Computed values

corundum (Al<sub>2</sub>O<sub>3</sub>), carbon-on-oxygen substitution neighboring a zinc-on-aluminum substitution (C<sub>O</sub>–Zn<sub>Al</sub>), charge 0, spin 1/2, about C1 symmetry, nucleus: Al with 5 O at 1.87 to 1.98 Å and 1 C at 1.94 Å, 1.94 Å from the atom with the most spin by r2SCAN on HSE06 geometries (remark: this charge is never the stable one) -> quadrupole coupling eQVzz/h of ²⁷Al -12.1 MHz, net spin on the atom (in its Voronoi cell) -0.003 electrons
wurtzite AlN, scandium-on-aluminum substitution neighboring a titanium-on-aluminum substitution (Sc<sub>Al</sub>–Ti<sub>Al</sub>), charge 0, spin 1/2, about Cs symmetry, nucleus: Al with 4 N at 1.88 to 1.91 Å, 2.98 Å from the atom with the most spin, mean of 2 alike by HSE06 (remark: the sign means little, as η is near 1) -> quadrupole coupling eQVzz/h of ²⁷Al 2.65 MHz, field-gradient asymmetry η 0.93